DFT results

Ti2TaW3Al10 (P4mm) was studied in DFT-PBEsol, where its density of states within about 0.4 eV of the Fermi energy equals 0.503 states/eV per atom.
HfNb2VO8 (Cmmm) was studied in DFT-r2SCAN (remark: doubtful: the average over energy may be far from the value at the Fermi level itself, and can even change the other way), where its density of states within about 0.4 eV of the Fermi energy equals 0.196 states/eV per atom.
Pb3C2Ge (P6_3mc) was studied in DFT-PBEsol, where its density of states within about 0.4 eV of the Fermi energy equals 0.320 states/eV per atom.
Within PBE+D3(BJ), Re4Se5Te3 (P3m1) is found to have a density of states within about 0.4 eV of the Fermi energy of 0.817 states/eV per atom and a spin polarization P close to the Fermi level of 4.03 %.
Within DFT-PBE, Fe2PtNi9 (P4/mmm) is found to have a density of states within about 0.4 eV of the Fermi energy of 1.092 states/eV per atom, a spin polarization P close to the Fermi level of -54.27 % and a largest atomic spin magnetic moment of 2.875 Bohr magnetons.
Within rev-vdW-DF2, TaMoPt2Se8 (P-6m2) (-1.6% uniaxial strain along [1-100]) is found to have a density of states within about 0.4 eV of the Fermi energy of 0.541 states/eV per atom, an energy difference ΔE with respect to the unstrained lattice of 1.844 meV atom⁻¹ and a uniaxial normal stress (compression negative) of -1.726 GPa.
Within DFT-PBEsol, CrMn2S3 (C2/m) is found to have a density of states within about 0.4 eV of the Fermi energy of 0.554 states/eV per atom, a spin polarization P close to the Fermi level of -27.10 % and a largest atomic spin magnetic moment of 2.889 Bohr magnetons.
NbMo3S8 (Pmm2) (-2.4% (010) biaxial strain) was studied in GFN1-xTB (tight binding) (remark: doubtful: it relaxed to a cell whose proportions differ from the given one's by over 8%), where its density of states within about 0.4 eV of the Fermi energy equals 0.296 states/eV per atom, its energy difference ΔE with respect to the unstrained lattice equals 10.91 meV atom⁻¹ and its mean in-plane stress σ_∥ (positive = tensile) equals -4.597 GPa.